Calculated properties

Formula & Symmetry & Functional & Formation energy from the elements [eV per atom] \\
\hline
CrLi$_2$H$_4$ & #74 & r²SCAN & -0.26 \\